Simulation summary

Compound, Symmetry, System, Functional, Remark, Result
tetragonal Rb2CdF2I2, I4/mmm, -0.5% biaxial strain in the (001) plane, rev-vdW-DF2, -, "energy relative to the unstrained cell 0.298 meV/atom; mean in-plane stress, positive in tension -0.329 GPa"
hexagonal TaNiSi, P-62m, -, PBEsol+DMFT, -, largest lasting moment of a d shell in the paramagnet 0.051 μB; largest instantaneous moment of a d shell 1.017 μB; mass enhancement of the quasiparticles 1.096
orthorhombic Ta2WZrC4, Cmmm, -, MACE-MPA-0 (machine-learned potential), -, shear modulus (Hill average) 199.8 GPa; Young's modulus (Hill average) 507.6 GPa; Poisson's ratio (Hill average) 0.270; longitudinal speed of sound in a polycrystal 7.117 km/s; transverse speed of sound in a polycrystal 3.992 km/s; elastic Debye temperature 588.7 K
BaPtGa, P4/nmm, -, DFT (r2SCAN), -, "density of states within about 0.2 eV of the Fermi level 0.657 states/eV per atom; Drude plasma energy (mean over directions) 3.664 eV; Drude plasma energy (in the basal plane) 4.079 eV; Drude plasma energy (along c) 2.644 eV; resistivity times mean free path, ρλ (mean over directions) 19.15 10⁻¹⁶ Ω m²; resistivity times mean free path, ρλ (in the basal plane) 16.40 10⁻¹⁶ Ω m²"
rhombohedral CsYO2, R-3m, -, SG4, -, mean electron effective mass 0.46 electron masses
monoclinic Ag2CaCl4, C2/m, -, r2SCAN+D3(BJ), -, volume 25 Å³ per atom
monoclinic Fe6CoNi2Pd3, C2/m, -, DFT-PBEsol, -, bulk modulus 207 GPa
tetragonal ScAl4N5, I-4m2, -, DFT-PBEsol, -, birefringence (extraordinary less ordinary index) 0.015
triclinic H3BOF4, P-1, at 4.5 GPa, r2SCAN+D3(BJ), without LO-TO splitting, highest zone-center phonon frequency 3300 cm⁻¹
tetragonal TiIrRhIn, I-4m2, "+1% biaxial strain in the (001) plane, other dimensions held", SCAN+rVV10, -, "density of states within about 0.2 eV of the Fermi level 0.274 states/eV per atom; mean Fermi velocity 6.707 10⁵ m/s; energy relative to the unstrained cell 3.687 meV/atom; mean in-plane stress, positive in tension 4.657 GPa"
monoclinic Sr2MnZnO2S2, Cm, -, PET-OMat-S (machine-learned potential), -, volume 20 Å³ per atom
rhombohedral In2GaAl2Sb5, R3m, at 1 GPa, DFT (r2SCAN), -, lattice constant a 4.438 Å; lattice constant c 54.47 Å; density 5.158 g/cm³; mean distance to the nearest neighbour 2.692 Å; shortest distance from Ga to its first shell of neighbours 2.650 Å; longest distance from Ga to its first shell of neighbours 2.695 Å
cubic Mg2HgPb, Fm-3m, -, DFT-PBEsol, -, lowest optical phonon at the zone centre (negative if imaginary) 55.33 cm⁻¹
monoclinic Cs2RbKCl4, P2/m, -, r2SCAN+D3(BJ), -, mean electronic relative permittivity 2.329; long-wavelength refractive index (mean over directions) 1.526
orthorhombic Ag2CdHfSe2Te2, Fmm2, -, PBE0, -, volume 31 Å³ per atom
GdYO2F2, C2/m, -, r2SCANh, -, net magnetic moment 1.2 μB per atom
monoclinic Ba2CaO3, C2/c, +2.4% shear strain between [001] and [010], DD-r2SCANH, -, calculated band gap 5.7 eV
D0a MoNi3, -, -, DFT (LDA), -, density of states within about 0.2 eV of the Fermi level 0.770 states/eV per atom
tetragonal YNiHgGe2, I-4m2, "+2.25% biaxial strain in the (001) plane, other dimensions held", DFT (LDA), -, "density of states within about 0.2 eV of the Fermi level 0.264 states/eV per atom; energy relative to the unstrained cell 12.16 meV/atom; mean in-plane stress, positive in tension 4.700 GPa"
La4BiSbO4, Cmmm, -, SevenNet-l3i5 (machine-learned potential), -, formation energy -2.7 eV per atom
rhombohedral LaPtNiGa, R3m, -, DFT (LDA), -, formation energy -0.8 eV per atom
La4In2O, I4/mmm, -, DFT-PBEsol, -, density of states within about 0.2 eV of the Fermi level 0.871 states/eV per atom; shear modulus (Hill average) 17.60 GPa; Young's modulus (Hill average) 47.85 GPa; elastic constant C11 108.9 GPa; elastic constant C12 38.45 GPa; elastic constant C13 40.67 GPa
monoclinic Pb5SnTe6, C2/m, +2.25% biaxial strain in the (100) plane, PET-MAD-S 1.6 (machine-learned potential), -, volume 35 Å³ per atom
rhombohedral SrTiN2, R-3m, -, PET-OMAD-S (machine-learned potential), -, bulk modulus 165 GPa
hexagonal YScCS, P63mc, -, PET-MAD-S 1.6 (machine-learned potential), -, formation energy -1.5 eV per atom
tetragonal Ir3PtAl4, P4/mmm, -, MS1, -, calculated band gap 0.0 eV
orthorhombic ScSeO, Cmce, -, DFT (r2SCAN), -, density of states within about 0.4 eV of the Fermi level 0.165 states/eV per atom
orthorhombic HfO2, Pbcn, -, DFT-PBEsol, -, lowest optical phonon at the zone centre (negative if imaginary) 100.2 cm⁻¹
tetragonal TiRh2Al, P4/mmm, -, HSEsol, -, calculated band gap 0.0 eV
CuGeAsTe, R3m, -, HSE12s, -, volume 25 Å³ per atom
monoclinic MgCd2SeSTe, Cm, +1% biaxial strain in the (001) plane, DFT (r2SCAN), -, volume 29 Å³ per atom
orthorhombic Be3SO2, Cmc21, -, r2SCANh, -, energy of mixing from BeO and BeS in the P63mc structure 221.4 meV/atom